When Cl6 Hg3 Se2 Zr1 (space group P-3m1) is calculated with r2SCAN+rVV10, the electrons per atom (filled shells, Hg 5d) is 9.9, the band centre from the valence band top (filled shells, Hg 5d) is -5.33 eV, the electrons per atom (filled shells, Zr 4d) is 2.4, the electrons per atom (filled shells, Se 4p) is 4.6, the band centre from the valence band top (filled shells, Se 4p) is -1.59 eV and the electrons per atom (filled shells, Cl 3p) is 5.5.

When Gd1 La1 Tl6 (space group P4/mmm) is calculated with DFT-r2SCAN, the states at Fermi level with spin-orbit coupling is 0.61 per eV per atom.